Calculated properties

tetragonal Au3PY (space group P4mm, #99) by GGA-PBEsol -> resistivity–mean free path product in the basal plane 18.33 10⁻¹⁶ Ω m², out-of-plane (c-axis) ρλ product 17.63 10⁻¹⁶ Ω m², ν_H 0.409, aggregate compressional wave velocity V_P 3.608 km/s, polycrystalline transverse sound velocity 1.414 km/s, Debye temperature (elastic) 179.0 K
Cu3Al5 (space group Fmm2) by PET-OMAD-S (machine-learned potential) -> cell volume per atom 14 Å³ per atom